Task: estimate the r²SCAN result for Sc-doped Σ9 (221)[1-10] symmetric tilt grain boundary in bcc Mo (0.89 nm² per solute atom) (remark: not checked against measurements).
Answer: free-surface segregation energy from a substitutional site in bulk Mo (negative if bound) (solute left where the cleavage finds it) -1.29 eV

Task: estimate the r²SCAN result for Ga-segregated Mo(001)/TiN(001) coincidence interface (Γ = 1/0.79 atoms/nm², 8:9 interface supercell, twisted by 45°, TiN lattice strained -0.7% and -0.7%) (remark: not checked against measurements; an idealized interface, with no sites tried inside the TiN).
Answer: free-surface segregation energy from a substitutional site in bulk Mo (negative if bound) (solute on the TiN fracture surface) 0.91 eV

Q: What does r²SCAN give for Ni segregant at the Ta-terminated Mo(110)/WC-type TaN(0001) coincidence interface (Γ = 1/1.05 atoms/nm², 15:14 interface supercell, twisted by 0.4°, TaN lattice strained 1.4% and -0.7%) (remark: not checked against measurements; an idealized interface, with no sites tried inside the TaN; the host has moments that may be an artifact)?
A: The free-surface segregation energy from a substitutional site in bulk Mo (negative if bound) (solute on the Mo fracture surface) is -0.85 eV.